| Crystal | Space group | Case | Theory | Result | expt. |
|---|---|---|---|---|---|
| GeO$_6$Si$_2$ | I$\bar{4}$2m | - | r2SCAN meta-GGA | density 2.19 g/cm³; energy above competing phases 58 meV/atom; cohesive energy 5.89 eV/atom | - |
| As$_3$Na$_{11}$Zn$_4$ | P$\bar{6}$m2 | - | DFT (PBE) | density 2.69 g/cm³; energy above competing phases 42 meV/atom; cohesive energy 1.66 eV/atom; states at Fermi level 0.13 per eV per atom | - |
| BeCuSe$_3$Zn | C222$_1$ | - | DFT (PBE) | density 5.07 g/cm³; energy above competing phases 57 meV/atom; cohesive energy 3.19 eV/atom; states at Fermi level 0.42 per eV per atom | - |
| K$_2$S$_4$SiZn | C2 | - | r2SCAN+rVV10 | density 2.47 g/cm³; cohesive energy 3.77 eV/atom | - |
| RbPb2Cl5 | I4/mcm | - | r2SCAN+rVV10 | density 5.06 g/cm³; cohesive energy 3.39 eV/atom | RbPb2Cl5 (monoclinic, P21/c): density 5.041 g/cm³ |
| B$_2$Be$_2$MoNb$_3$ | Pmm2 | - | r2SCAN meta-GGA | density 7.25 g/cm³; cohesive energy 6.14 eV/atom; states at Fermi level 0.26 per eV per atom | - |
| Na3V2Te2O12 | P1 | - | r2SCAN meta-GGA | density 3.90 g/cm³; energy above competing phases 48 meV/atom; cohesive energy 4.55 eV/atom | - |
| Li$_3$O$_4$Ta | P2/c | non-spin-polarized | r2SCAN meta-GGA | density 5.93 g/cm³; cohesive energy 5.71 eV/atom | - |
| LiNbO3-type MnO$_3$Sn | - | - | r2SCAN meta-GGA | density 6.27 g/cm³; energy above competing phases 42 meV/atom; cohesive energy 4.87 eV/atom | - |
| Hf$_3$Os$_5$Sc$_4$ | P3m1 | - | r2SCAN meta-GGA | density 13.11 g/cm³; energy above competing phases 62 meV/atom; cohesive energy 6.87 eV/atom; states at Fermi level 0.34 per eV per atom | - |
| BiCdClSe$_2$ | Pnma | - | r2SCAN+D3 | density 6.59 g/cm³; energy above competing phases -4 meV/atom | - |
| Co$_3$GaGd$_2$ | R$\bar{3}$m | - | r2SCAN meta-GGA | density 9.16 g/cm³; energy above competing phases 61 meV/atom; cohesive energy 4.41 eV/atom; states at Fermi level 0.58 per eV per atom | - |
| B1 Os2 Si1 Tb1 | I4mm | - | DFT (PBE) | density 12.60 g/cm³; energy above competing phases 84 meV/atom; states at Fermi level 0.67 per eV per atom | - |
| EuS$_2$Sn | Pmc2$_1$ | - | r2SCAN+rVV10 | density 5.53 g/cm³; energy above competing phases 41 meV/atom; cohesive energy 4.47 eV/atom; states at Fermi level 0.07 per eV per atom | - |
| Se$_2$Sn | I4/mcm | - | DFT (PBE) | density 5.83 g/cm³; energy above competing phases 123 meV/atom; cohesive energy 3.02 eV/atom; states at Fermi level 0.06 per eV per atom | Se2Sn (P-3m1): cohesive energy 3.03 eV per atom (heats of formation); Se2Sn (trigonal, P-3m1): density 6.01 g/cm³ |
| I$_7$Pb$_2$Pr | P$\bar{1}$ | - | r2SCAN+rVV10 | density 5.33 g/cm³; energy above competing phases 69 meV/atom | - |